First-principles data

With HISS, we obtain for an O vacancy with added F near the interface of amorphous ZrO2 on amorphous Al2O3 (0.1 Å into the amorphous Al2O3 from interface 1) (remark: one site in one model; a metastable level in HSE06; the glass itself may hold the carrier; the defect moves or rebonds away from this site; includes a wider rearrangement of the stack; the same calculation in HSE06 missed its lab check) a transition level above valence band of amorphous ZrO2 (+2/+1) of 0.75 eV and a transition level above valence band of amorphous ZrO2 (+1/0) of 5.24 eV.
With HISS, we obtain for V_O–H complex near the a-ZrO2/a-SiO2 interface (0.3 Å into the amorphous ZrO2 from interface 1) (remark: one site in one model; a metastable level in HSE06; the glass itself may hold the carrier; the same calculation in HSE06 missed its lab check) a transition level above valence band of amorphous ZrO2 (+1/0) of 5.15 eV.